{"formula": "cadmium oxide (CdO)", "sg": "#221", "xc": "HSE06 + spin-orbit coupling", "undoped conductivity σ divided by scattering time τ at room temperature [×10¹⁸ per Ω m s]": 8.5, "undoped conductivity σ divided by scattering time τ at 600 K [×10¹⁸ per Ω m s]": 12, "undoped conductivity σ divided by scattering time τ at 900 K [×10¹⁸ per Ω m s]": 15}